First-principles data

With DFT-PBEsol, we obtain for Cu2ZnGeTe4 in I-42m (uniaxially strained by +3% along [001]) a lowest ω_opt(Γ) (< 0 if imaginary) of 52.85 cm-1. Calculations on IrNi3Si8 in P4/mmm with DFT-PBE yield a ΔEf of -0.39 eV/atom.